First-principles data

Formula; Space group; Theory; Remark; Highest optical phonon frequency at Γ [cm^-1]
WMoIrPt; Pmm2; DFT (PBE); without LO-TO splitting; 229